We ran vdW-DF2 on PdV2Ta6 [Immm, orthorhombic] (remark: doubtful: it includes the strain energy of another functional's geometry) and found that its energy of mixing ΔE_mix (reference states: Ta8Pd and V8Pd, both in space group I4/mmm) is 16.81 meV/atom.